formula & symmetry & system & functional & remark & mean atomic volume [Å3/atom] \\
\hline
Hg3Pb2SeTe4 & I4mm & - & MACE-MPA-0 (machine-learned potential) & - & 31.9 \\
fluorite-type neptunium dihydride & - & under biaxial strain of +1.6% in the (001) plane & DFT (r2SCAN) & not the ground state & 12.0 \\
SrCuFe2F8 & Cmmm & - & DFT (r2SCAN) & - & 13.6 \\
BaSrIrO4 & Cmcm & - & SevenNet-l3i5 (machine-learned potential) & - & 15.1 \\